Calculated properties

Compound & Symmetry & Case & Functional & Remark & Isotropic HFCC of ²⁹Si [MHz] & Axial component b of the ²⁹Si hyperfine tensor (A∥ = a + 2b) [MHz] \\
\hline
4H-silicon carbide & - & scandium incorporated on the silicon sublattice (Sc_Si), 4H polytype, charge 0, spin 1/2, on the quasi-cubic site of Si, about Cs symmetry, nucleus: Si with 4 C at 1.87 to 1.88 Å, 1.87 Å from the atom with the most spin, mean of 3 alike & r2SCAN on HSE06 geometries & the isotropic part lacks core polarization & 23.3 & -0.74 \\
diamond cubic silicon & - & substitutional chlorine impurity (Cl_Si), charge 0, spin 1/2, about C1 symmetry, nucleus: Si with 4 Si at 2.35 to 2.36 Å, 3.63 Å from the atom with the most spin & DD-PBE0 on HSE06 geometries & may be spin-contaminated; the isotropic part lacks core polarization & -35.3 & -2.89 \\
beta-Si3N4 & P63/m & Nb on Si's site, charge -1, spin 1, about Cs symmetry, nucleus: Si with 4 N at 1.67 to 1.73 Å, 3.18 Å from the atom with the most spin & r2SCAN on HSE06 geometries & the isotropic part lacks core polarization & -17.6 & -1.16 \\